W2RhZn [P4/nmm, tetragonal] was studied in r²SCAN, where its ρ equals 15.08 g/cm^3, its energy above the convex hull of competing phases equals 53 meV atom⁻¹, its cohesion energy equals 5.90 eV/atom and its DOS at the Fermi level equals 0.48 per eV per atom.

high-temperature trivanadium pentoxide was studied in r2SCAN+U, where its ρ equals 4.72 g/cm^3, its energy above the convex hull of competing phases equals 21 meV atom⁻¹ and its DOS at the Fermi level equals 0.12 per eV per atom. Measurements on V3O5 (P2/c) find a density of 4.73 g/cm³.